| crystal | space group | case | theory | net unpaired spin inside the atomic Voronoi polyhedron [electrons] | PAW-sphere s spin population of the atom [electrons] | spin-up minus spin-down p occupation in the atom's PAW sphere [electrons] | integrated d spin density inside the atomic PAW sphere [electrons] |
|---|---|---|---|---|---|---|---|
| monoclinic HfO2 | P21/c | Ba on Hf's site next to a vacancy of O, charge -1, spin 1/2, on the O site with 3 Hf at a mean 2.08 Å, about C1 symmetry, nucleus: Hf with 6 O at 1.99 to 2.24 Å, 3.59 Å from the atom with the most spin | HSE06 | 0.212 | 0.004 | 0.007 | 0.105 |